With r2SCAN, we obtain for IrPTe (No. 29) (constrained to the IrAsTe lattice) a mean distance to the nearest neighbour of 2.467 Å and a mean distance from the P site to its 4 nearest neighbours of 2.475 Å. Calculations on MgPdSr (No. 187) (constrained to the SrPdIn lattice) with r2SCAN yield a mean distance to the nearest neighbour of 2.943 Å and a mean distance from the Mg site to its 3 nearest neighbours of 2.678 Å. With r2SCAN, we obtain for ZnSrBaGe (No. 38) (constrained to the BaSrSnGe lattice) a mean distance to the nearest neighbour of 3.021 Å and a mean distance from the Zn site to its 2 nearest neighbours of 2.579 Å. With r2SCAN, we obtain for AlHf2Zr3C2 (No. 156) (constrained to the Zr3Ta2AlC2 lattice) a mean distance to the nearest neighbour of 2.447 Å and a mean distance from the Hf site to its 3 nearest neighbours of 2.241 Å. Calculations on LuO2 (No. 2) (constrained to the LaO2 lattice) with r2SCAN yield a mean distance to the nearest neighbour of 2.038 Å and a mean distance from the Lu site to its first shell of neighbours of 2.576 Å. With r2SCAN, we obtain for Si2Al3 (R-3m) (on the lattice of Ga2Al3) a mean distance to the nearest neighbour of 2.783 Å and a mean distance from the Si site to its 12 nearest neighbours of 2.845 Å. Calculations on TaCu3S2Te2 (No. 35) (+3% [010] uniaxial strain, lateral dimensions fixed) with r2SCAN yield a mean distance to the nearest neighbour of 2.402 Å, a shortest distance from S to its first shell of neighbours of 2.304 Å and a longest distance from S to its first shell of neighbours of 2.378 Å. Calculations on RuLaNaH6 (No. 216) (strained +6.75% in shear between [001] and [110]) with r2SCAN yield a mean distance to the nearest neighbour of 1.884 Å, a shortest distance from Na to its first shell of neighbours of 2.505 Å and a longest distance from Na to its first shell of neighbours of 2.675 Å. Calculations on Ba3O2Se (No. 164) (constrained to the Ba3O2S lattice) with HSE06 yield a mean distance to the nearest neighbour of 2.853 Å and a mean distance from the Se site to its 6 nearest neighbours of 3.150 Å. Calculations on HgBr (mercurous bromide) (No. 139) (constrained to the HgCl lattice) with HSE06+D3 yield a mean distance to the nearest neighbour of 2.552 Å and a mean distance from the Br site to its first shell of neighbours of 2.552 Å. With r²SCAN+D3(BJ), we obtain for SnTi2S5Se (No. 156) (constrained to the Hf2SnS5Se lattice) a mean distance to the nearest neighbour of 2.520 Å and a mean distance from the Ti site to its 6 nearest neighbours of 2.506 Å. With r2SCAN, we obtain for SnAl2ZnP4 (No. 121) (constrained to the ZnAl2SnAs4 lattice) a mean distance to the nearest neighbour of 2.483 Å and a mean distance from the P site to its 4 nearest neighbours of 2.500 Å. Calculations on Pd2TlRbCs2S4 (No. 8) (strained +3.38% in shear between [001] and [010]) with r2SCAN yield a mean distance to the nearest neighbour of 2.746 Å, a shortest distance from Rb to its first shell of neighbours of 3.431 Å and a longest distance from Rb to its first shell of neighbours of 4.538 Å. With r2SCAN, we obtain for Pb4ZnSe2Te3 (No. 119) (constrained to the ZnHg4Se2Te3 lattice) a mean distance to the nearest neighbour of 2.667 Å and a mean distance from the Pb site to its 4 nearest neighbours of 2.810 Å. With PBEsol, we obtain for NbNaAg2Se4 (No. 121) (constrained to the K2NaNbSe4 lattice) a mean distance to the nearest neighbour of 2.714 Å and a mean distance from the Ag site to its 14 nearest neighbours of 3.638 Å. Calculations on In2AgBaGe (No. 44) (constrained to the BaMgIn2Ge lattice) with PBEsol yield a mean distance to the nearest neighbour of 2.951 Å and a mean distance from the Ag site to its 4 nearest neighbours of 2.857 Å. With r²SCAN+rVV10, we obtain for SnI2 (tin(II) iodide) (No. 156) (strained +2.25% in shear between [0001] and [1-100]) a mean distance to the nearest neighbour of 3.179 Å, a shortest distance from I to its first shell of neighbours of 3.176 Å and a longest distance from I to its first shell of neighbours of 3.192 Å. With r2SCAN, we obtain for Al3Cu2 (No. 164) (strained +2.4% in shear between [11-20] and [0001]) a mean distance to the nearest neighbour of 2.452 Å, a shortest distance from Cu to its first shell of neighbours of 2.446 Å and a longest distance from Cu to its first shell of neighbours of 2.892 Å. With r2SCAN, we obtain for SnSc3O (No. 221) (constrained to the La3SnO lattice) a mean distance to the nearest neighbour of 2.737 Å and a mean distance from the Sc site to its 2 nearest neighbours of 2.527 Å. Calculations on Ga5P2As2Sb (R3m) (on the lattice of In5P2As2Sb) with r2SCAN yield a mean distance to the nearest neighbour of 2.595 Å and a mean distance from the Ga site to its 4 nearest neighbours of 2.651 Å. Calculations on BiAg2In (No. 59) with PBEsol (remark: doubtful) yield a mean distance to the nearest neighbour of 2.864 Å and a lattice constant b of 5.689 Å. With r2SCAN, we obtain for Sb3Ga2N4As (No. 160) (constrained to the In3Ga2N4As lattice) a mean distance to the nearest neighbour of 2.090 Å and a mean distance from the Sb site to its first shell of neighbours of 2.185 Å. With r2SCAN, we obtain for AgV3 (No. 65) (constrained to the Mo3Ag lattice) a mean distance to the nearest neighbour of 2.630 Å and a mean distance from the V site to its first shell of neighbours of 2.875 Å. With PBEsol, we obtain for RuTi3CN3 (No. 160) (constrained to the Ti3NbCN3 lattice) a mean distance to the nearest neighbour of 2.052 Å and a mean distance from the Ru site to its 6 nearest neighbours of 2.209 Å.